Simulation summary

[r2SCAN+rVV10] SrSb2S4 [R-3m]: electron effective mass m* = 0.33 m_0